Q: What does r2SCAN+rVV10 give for PH3 adsorbed on Si(111), with one CH3 on each top Si atom (coverage 0.87 per nm², intact)?
A: The sum of the net atomic Bader charges over the adsorbate is 0.00 e and the vacuum level shift ΔE_vac due to adsorption is -0.06 eV.

Q: What does B3LYP-D4/C-PCM give for the aqueous cleavage of the Si-Si bond of SiH(GeH3)2-SiH3 (a cluster model of SiGe) by water (3 further explicit waters, in pure water, direct path with no adduct) (remark: this method missed its lab check)?
A: The increase in Gibbs energy at 25 °C across the pair of points setting the barrier in ωB97M-V is 162.0 kJ/mol.

Q: What does optB88-vdW//r2SCAN+rVV10 give for the reaction Ru(tmm)(CO)3 → Ru(tmm)(CO)2* + CO (Ru(tmm)(CO)3 = tricarbonyl(trimethylenemethane)ruthenium) at a full inhibitor layer of acetylacetone (enol) (bound by Hacac + OH* → C5H7O2* + H2O; 3.3 per nm²), less one molecule per cell, on amorphous HfO2 with 6.7 OH per nm² (1.19 nm² cell) (remark: not checked against measurements; from a constrained structure, not a true saddle; one patch of a glass that a learned potential made)?
A: The transition-state level, with the zero of energy at the separated reactants is 1.58 eV, the transition-state energy relative to the adsorbed state is 2.24 eV and the ΔE‡ shift of the TS level by the inhibitor (inhibited − uninhibited, best site on each) is 1.00 eV.

Task: estimate the HSE06-D3(BJ)//r2SCAN+rVV10 result for the reaction AlH3* → Al vacancy + AlH3(g) at a top Al atom (originally bonded to 4 F and 2 O) on AlOF in the amorphous phase (after surface restructuring, in a cell of 1.39 nm²) (remark: not checked against measurements; a state may be metastable; one site of one small amorphous model).
Answer: desorption energy of the volatile etch product 3.15 eV